Calculations on a neutral sulfur-on-selenium antisite defect (site 2 of 5) in Mo4 S2 Se5 Te1 in P3m1 (periodic cell with 36 atoms) with r²SCAN+rVV10 yield a theoretical electronic gap between occupied and empty levels of 0.098 eV.
Calculations on Si substituting for Al in Al2Te3 in I41md (1 in 12) with BEEF-vdW yield a theoretical electronic gap between occupied and empty levels of 0.000 eV.
Calculations on a neutral Sn vacancy (site 1 of 3) in In2Sn3S7 in P21/m (48-atom cell) with DFT-HSE06 yield a theoretical electronic gap between occupied and empty levels of 0.619 eV.
Calculations on a neutral W vacancy (next to 4 S and 2 Se) in WSSe in Pmma (24-atom cell) with r²SCAN+D3(BJ) yield a theoretical electronic gap between occupied and empty levels of 0.000 eV.